Simulation summary

PbTi2O6 [C2/m] | r2SCAN + spin-orbit coupling | spin-orbit-induced spin splitting in the valence band 0.00 meV | valence-band linear Rashba/Dresselhaus spin-splitting coefficient 0.00 eV Å | conduction-band spin splitting 0.00 meV | coefficient α of the linear-in-k spin splitting in the conduction band 0.00 eV Å
LaYMg14 [Amm2] | r2SCAN | ΔEf 0.02 eV atom⁻¹
Ta2Mo [I4/mmm] | r2SCAN (remark: metallic, and in good metals electrons carry most of the heat) | K/μ 3.87 | longitudinal sound velocity vL 4.50 km s⁻¹ | transverse speed of sound 1.97 km s⁻¹ | average sound velocity 2.23 km s⁻¹ | TD 258 K | minimum lattice thermal conductivity 0.71 W/(m K)
Rb2PbSnCl6 [P2_1/c] | r2SCAN shifted to the HSE06 gap + spin-orbit coupling | theoretical absorption onset energy minus bandgap 0.19 eV | direct absorption onset at α = 10 μm⁻¹ 3.07 eV | linear absorption coefficient (direct transitions, 589 nm) 0.27 per μm | ideal solar cell efficiency for a 0.5 μm thick absorber with direct absorption only 17.7 %
C10H10FNO3S [P-1] | r2SCAN+rVV10 | me* 12.00 m_e
AgNi(SO4)2 [P-1] | r2SCAN+U | elastic stiffness constant C24 1.5 GPa | elastic stiffness constant C25 13.2 GPa | elastic stiffness constant C26 3.8 GPa | elastic stiffness constant C34 8.8 GPa | elastic stiffness constant C35 23.3 GPa | elastic stiffness constant C36 0.3 GPa
Rh3PdPt3 [R-3] | r2SCAN | ΔEf -0.01 eV atom⁻¹
Ag2AuGeTe4 [I-42m] | r2SCAN+rVV10 | number of 4d electrons per silver atom in filled states 9.8 | silver 4d band centre (filled states only, Fermi level at zero) -4.27 eV | number of 5d electrons per gold atom in filled states 9.7 | gold 5d band centre (filled states only, Fermi level at zero) -4.01 eV | number of 4s electrons per germanium atom in filled states 1.5 | germanium 4s band centre (filled states only, Fermi level at zero) -9.42 eV